Computed values

r²SCAN gives FrY$_{2}$F$_{7}$ (Cmmm) a mean atoms-in-molecules (AIM) basin volume for Fr of 39.0 Å^3, a mean atoms-in-molecules (AIM) basin volume for Y of 12.1 Å^3 and a mean atoms-in-molecules (AIM) basin volume for F of 16.4 Å^3.

r²SCAN gives Sc$_{4}$Ru$_{2}$CuSn (R-3m) a mean atoms-in-molecules (AIM) basin volume for Sc of 10.9 Å^3, a mean atoms-in-molecules (AIM) basin volume for Ru of 26.6 Å^3, a mean atoms-in-molecules (AIM) basin volume for Cu of 19.2 Å^3 and a mean atoms-in-molecules (AIM) basin volume for Sn of 26.6 Å^3.

r²SCAN predicts that PbLa3VO8 (Cmcm) has a mean atoms-in-molecules (AIM) basin volume for Pb of 22.5 Å^3, a mean atoms-in-molecules (AIM) basin volume for La of 19.0 Å^3, a mean atoms-in-molecules (AIM) basin volume for V of 7.4 Å^3 and a mean atoms-in-molecules (AIM) basin volume for O of 15.3 Å^3.

r²SCAN predicts that AcGaWO6 (P312) has a mean atoms-in-molecules (AIM) basin volume for Ga of 6.9 Å^3, a mean atoms-in-molecules (AIM) basin volume for Ac of 22.5 Å^3, a mean atoms-in-molecules (AIM) basin volume for W of 8.6 Å^3 and a mean atoms-in-molecules (AIM) basin volume for O of 14.4 Å^3.

r2SCAN+rVV10 gives C$_{7}$H$_{11}$ClCuN$_{2}$O (P-1) a mean atoms-in-molecules (AIM) basin volume for N of 10.7 Å^3, a mean atoms-in-molecules (AIM) basin volume for H of 6.2 Å^3, a mean atoms-in-molecules (AIM) basin volume for Cu of 13.6 Å^3, a mean atoms-in-molecules (AIM) basin volume for C of 9.2 Å^3, a mean atoms-in-molecules (AIM) basin volume for O of 12.7 Å^3 and a mean atoms-in-molecules (AIM) basin volume for Cl of 30.9 Å^3.

r²SCAN predicts that LaRh$_{2}$GaSb (P4/nmm) has a mean atoms-in-molecules (AIM) basin volume for La of 21.7 Å^3, a mean atoms-in-molecules (AIM) basin volume for Rh of 21.0 Å^3, a mean atoms-in-molecules (AIM) basin volume for Ga of 15.4 Å^3 and a mean atoms-in-molecules (AIM) basin volume for Sb of 22.0 Å^3.

r²SCAN predicts that V$_{5}$Al$_{2}$ (C2/m) has a mean atoms-in-molecules (AIM) basin volume for V of 13.8 Å^3 and a mean atoms-in-molecules (AIM) basin volume for Al of 14.9 Å^3.

r²SCAN predicts that Mn$_{2}$Au$_{3}$Al (Cmmm) has a mean atoms-in-molecules (AIM) basin volume for Mn of 11.4 Å^3, a mean atoms-in-molecules (AIM) basin volume for Au of 22.7 Å^3 and a mean atoms-in-molecules (AIM) basin volume for Al of 7.0 Å^3.

r2SCAN+U+rVV10 predicts that CsNiFe$_{2}$Cl$_{8}$ (C2/m) has a mean atoms-in-molecules (AIM) basin volume for Cs of 38.0 Å^3, a mean atoms-in-molecules (AIM) basin volume for Ni of 10.1 Å^3, a mean atoms-in-molecules (AIM) basin volume for Fe of 12.2 Å^3 and a mean atoms-in-molecules (AIM) basin volume for Cl of 30.1 Å^3.

r²SCAN gives KScP$_{2}$O$_{7}$ (P2$_{1}$/c) a mean atoms-in-molecules (AIM) basin volume for K of 20.9 Å^3, a mean atoms-in-molecules (AIM) basin volume for Sc of 8.3 Å^3, a mean atoms-in-molecules (AIM) basin volume for P of 2.8 Å^3 and a mean atoms-in-molecules (AIM) basin volume for O of 16.7 Å^3.

r²SCAN predicts that KCoTaSe3 (P21/m) has a mean atoms-in-molecules (AIM) basin volume for K of 21.3 Å^3, a mean atoms-in-molecules (AIM) basin volume for Co of 12.7 Å^3, a mean atoms-in-molecules (AIM) basin volume for Ta of 13.6 Å^3 and a mean atoms-in-molecules (AIM) basin volume for Se of 30.1 Å^3.

r²SCAN gives In$_{2}$GaSn$_{2}$ (C2/m) a mean atoms-in-molecules (AIM) basin volume for In of 25.4 Å^3, a mean atoms-in-molecules (AIM) basin volume for Ga of 20.4 Å^3 and a mean atoms-in-molecules (AIM) basin volume for Sn of 27.3 Å^3.

r²SCAN predicts that Sc2ZrPdCu2Al3 (Amm2) has a mean atoms-in-molecules (AIM) basin volume for Sc of 11.5 Å^3, a mean atoms-in-molecules (AIM) basin volume for Zr of 15.8 Å^3, a mean atoms-in-molecules (AIM) basin volume for Pd of 29.9 Å^3, a mean atoms-in-molecules (AIM) basin volume for Cu of 24.2 Å^3 and a mean atoms-in-molecules (AIM) basin volume for Al of 11.8 Å^3.

r2SCAN+rVV10 predicts that Ba$_{2}$GeSe$_{5}$ (P2$_{1}$/c) has a mean atoms-in-molecules (AIM) basin volume for Ba of 27.1 Å^3, a mean atoms-in-molecules (AIM) basin volume for Ge of 15.4 Å^3 and a mean atoms-in-molecules (AIM) basin volume for Se of 33.1 Å^3.

r²SCAN predicts that Cr$_{3}$Rh$_{4}$Si (I4/mmm) has a mean atoms-in-molecules (AIM) basin volume for Cr of 10.2 Å^3, a mean atoms-in-molecules (AIM) basin volume for Rh of 16.4 Å^3 and a mean atoms-in-molecules (AIM) basin volume for Si of 10.9 Å^3.

r²SCAN predicts that Y$_{2}$Co$_{2}$B$_{2}$C (C2/m) has a mean atoms-in-molecules (AIM) basin volume for Y of 14.2 Å^3, a mean atoms-in-molecules (AIM) basin volume for Co of 12.1 Å^3, a mean atoms-in-molecules (AIM) basin volume for B of 13.5 Å^3 and a mean atoms-in-molecules (AIM) basin volume for C of 12.1 Å^3.